First-principles data

NiAs-type nickel bismuthide (P63/mmc, no. 194)
functional: RPBE + Boltzmann transport with electron-phonon scattering
remark: the same calculation in r2SCAN missed its lab check
phonon-limited resistivity at 295 K (along a): 10.0 μΩ cm
phonon-limited resistivity at 295 K (along c): 14.8 μΩ cm
phonon-limited resistivity at 295 K (from the conductivity's mean over directions): 11.2 μΩ cm
electron mean free path at 295 K, as ρλ over the phonon-limited resistivity: 8.11 nm

L12 scandium trialuminide
functional: RPBE + Boltzmann transport with electron-phonon scattering
remark: the same calculation in r2SCAN missed its lab check
phonon-limited resistivity at 295 K: 7.24 μΩ cm
electron mean free path at 295 K, as ρλ over the phonon-limited resistivity: 18.4 nm

antifluorite dirhodium phosphide
functional: r2SCAN + Boltzmann transport with electron-phonon scattering
remark: this method missed its lab check
phonon-limited resistivity at 295 K: 3.88 μΩ cm
electron mean free path at 295 K, as ρλ over the phonon-limited resistivity: 24.8 nm

HfRh3 (Pm-3m)
functional: r2SCAN + Boltzmann transport with electron-phonon scattering
remark: this method missed its lab check
phonon-limited resistivity at 295 K: 11.2 μΩ cm
electron mean free path at 295 K, as ρλ over the phonon-limited resistivity: 6.65 nm

HfCu2P2 (P-3m1, no. 164)
functional: r2SCAN + Boltzmann transport with electron-phonon scattering
remark: this method missed its lab check
phonon-limited resistivity at 295 K (along a): 29.2 μΩ cm
phonon-limited resistivity at 295 K (along c): 18.8 μΩ cm
phonon-limited resistivity at 295 K (from the conductivity's mean over directions): 24.7 μΩ cm
electron mean free path at 295 K, as ρλ over the phonon-limited resistivity: 18.8 nm

Nb2C (diniobium carbide) (P-3m1, no. 164)
functional: RPBE + Boltzmann transport with electron-phonon scattering
remark: the same calculation in r2SCAN missed its lab check; the lattice has imaginary phonons at 295 K in one or more functionals
phonon-limited resistivity at 295 K (along a): 35.0 μΩ cm
phonon-limited resistivity at 295 K (along c): 30.8 μΩ cm
phonon-limited resistivity at 295 K (from the conductivity's mean over directions): 33.5 μΩ cm
electron mean free path at 295 K, as ρλ over the phonon-limited resistivity: 6.74 nm

Zr3Al (Pm-3m)
functional: r2SCAN with spin–orbit coupling + Boltzmann transport
remark: the same calculation in r2SCAN missed its lab check
phonon-limited resistivity at 295 K: 36.1 μΩ cm
phonon-limited resistivity at 373 K: 46.4 μΩ cm
phonon-limited resistivity at 673 K: 86.4 μΩ cm

rocksalt niobium carbide (Fm-3m, no. 225)
functional: RPBE + Boltzmann transport
remark: the same calculation in r2SCAN missed its lab check; the mean free path is too short for Boltzmann transport to be reliable
phonon-limited resistivity at 295 K: 22.5 μΩ cm
phonon-limited resistivity at 373 K: 29.6 μΩ cm
phonon-limited resistivity at 673 K: 55.0 μΩ cm

CaAu (Cmcm, no. 63), a < c < b
functional: PBEsol + Boltzmann transport with electron-phonon scattering
remark: the same calculation in r2SCAN missed its lab check
phonon-limited resistivity at 295 K (along a): 19.2 μΩ cm
phonon-limited resistivity at 295 K (along b): 17.3 μΩ cm
phonon-limited resistivity at 295 K (along c): 8.90 μΩ cm
phonon-limited resistivity at 295 K (from the conductivity's mean over directions): 13.5 μΩ cm
electron mean free path at 295 K, as ρλ over the phonon-limited resistivity: 9.93 nm

half-Heusler MgCuSn
functional: RPBE + Boltzmann transport
remark: the same calculation in r2SCAN missed its lab check
phonon-limited resistivity at 295 K: 6.72 μΩ cm
phonon-limited resistivity at 373 K: 8.63 μΩ cm
phonon-limited resistivity at 673 K: 15.9 μΩ cm

LiRhIn2 (Fm-3m)
functional: RPBE + Boltzmann transport
remark: the same calculation in r2SCAN missed its lab check
phonon-limited resistivity at 295 K: 10.5 μΩ cm
phonon-limited resistivity at 373 K: 13.4 μΩ cm
phonon-limited resistivity at 673 K: 24.5 μΩ cm

LiCu2Si (Fm-3m, no. 225)
functional: r2SCAN + Boltzmann transport with electron-phonon scattering
remark: this method missed its lab check
phonon-limited resistivity at 295 K: 5.31 μΩ cm
electron mean free path at 295 K, as ρλ over the phonon-limited resistivity: 17.2 nm

α′-Ag3In (Pm-3m)
functional: PBEsol + Boltzmann transport
remark: the same calculation in r2SCAN missed its lab check
phonon-limited resistivity at 295 K: 5.06 μΩ cm
phonon-limited resistivity at 373 K: 6.44 μΩ cm
phonon-limited resistivity at 673 K: 11.7 μΩ cm

LuRh (Pm-3m)
functional: r2SCAN + Boltzmann transport with electron-phonon scattering
remark: this method missed its lab check; may not be converged
phonon-limited resistivity at 295 K: 3.38 μΩ cm
electron mean free path at 295 K, as ρλ over the phonon-limited resistivity: 44.2 nm

Li2MgIn (Fm-3m, no. 225)
functional: PBEsol + Boltzmann transport
remark: the same calculation in r2SCAN missed its lab check
phonon-limited resistivity at 295 K: 8.97 μΩ cm
phonon-limited resistivity at 373 K: 11.7 μΩ cm
phonon-limited resistivity at 673 K: 21.7 μΩ cm

hexagonal niobium disilicide
functional: r2SCAN + Boltzmann transport with electron-phonon scattering
remark: this method missed its lab check
phonon-limited resistivity at 295 K (along a): 39.9 μΩ cm
phonon-limited resistivity at 295 K (along c): 21.2 μΩ cm
phonon-limited resistivity at 295 K (from the conductivity's mean over directions): 30.8 μΩ cm
electron mean free path at 295 K, as ρλ over the phonon-limited resistivity: 6.53 nm

SrCu2Si2 (I4/mmm, no. 139)
functional: RPBE + Boltzmann transport
remark: the same calculation in r2SCAN missed its lab check
phonon-limited resistivity at 295 K (along a): 12.5 μΩ cm
phonon-limited resistivity at 295 K (along c): 7.78 μΩ cm
phonon-limited resistivity at 295 K (averaged over directions): 10.4 μΩ cm

AlB2-type tantalum diboride
functional: r2SCAN + Boltzmann transport with electron-phonon scattering
remark: this method missed its lab check
phonon-limited resistivity at 295 K (along a): 11.6 μΩ cm
phonon-limited resistivity at 295 K (along c): 11.3 μΩ cm
phonon-limited resistivity at 295 K (from the conductivity's mean over directions): 11.5 μΩ cm
electron mean free path at 295 K, as ρλ over the phonon-limited resistivity: 4.99 nm

NiSi (nickel monosilicide) (Pmmn, no. 59), axes labelled in order of increasing length, a to c
functional: PBEsol + Boltzmann transport with electron-phonon scattering
remark: the same calculation in r2SCAN missed its lab check
phonon-limited resistivity at 295 K (along a): 11.3 μΩ cm
phonon-limited resistivity at 295 K (along b): 10.9 μΩ cm
phonon-limited resistivity at 295 K (along c): 6.83 μΩ cm
phonon-limited resistivity at 295 K (from the conductivity's mean over directions): 9.18 μΩ cm
electron mean free path at 295 K, as ρλ over the phonon-limited resistivity: 14.0 nm

LaPt (Cmcm, no. 63)
functional: r2SCAN + Boltzmann transport
remark: this method missed its lab check
phonon-limited resistivity at 295 K (along a): 19.5 μΩ cm
phonon-limited resistivity at 295 K (along b): 25.4 μΩ cm
phonon-limited resistivity at 295 K (along c): 14.0 μΩ cm
phonon-limited resistivity at 295 K (averaged over directions): 18.5 μΩ cm

Pt2NiGe (Fmmm), axes a < b < c
functional: r2SCAN + Boltzmann transport with electron-phonon scattering
remark: this method missed its lab check; may not be converged
phonon-limited resistivity at 295 K (along a): 52.8 μΩ cm
phonon-limited resistivity at 295 K (along b): 43.5 μΩ cm
phonon-limited resistivity at 295 K (along c): 50.4 μΩ cm
phonon-limited resistivity at 295 K (from the conductivity's mean over directions): 48.5 μΩ cm
electron mean free path at 295 K, as ρλ over the phonon-limited resistivity: 9.71 nm

CrB-type scandium monosilicide
functional: RPBE + Boltzmann transport
remark: the same calculation in r2SCAN missed its lab check
phonon-limited resistivity at 295 K (along a): 50.6 μΩ cm
phonon-limited resistivity at 295 K (along b): 31.9 μΩ cm
phonon-limited resistivity at 295 K (along c): 9.31 μΩ cm
phonon-limited resistivity at 295 K (averaged over directions): 18.9 μΩ cm

L10 NiZn
functional: r2SCAN + Boltzmann transport with electron-phonon scattering
remark: this method missed its lab check
phonon-limited resistivity at 295 K (along a): 4.91 μΩ cm
phonon-limited resistivity at 295 K (along c): 2.49 μΩ cm
phonon-limited resistivity at 295 K (from the conductivity's mean over directions): 3.71 μΩ cm
electron mean free path at 295 K, as ρλ over the phonon-limited resistivity: 26.9 nm

C49 zirconium disilicide
functional: r2SCAN + Boltzmann transport
remark: this method missed its lab check
phonon-limited resistivity at 295 K (along a): 14.4 μΩ cm
phonon-limited resistivity at 295 K (along b): 33.5 μΩ cm
phonon-limited resistivity at 295 K (along c): 12.0 μΩ cm
phonon-limited resistivity at 295 K (averaged over directions): 16.4 μΩ cm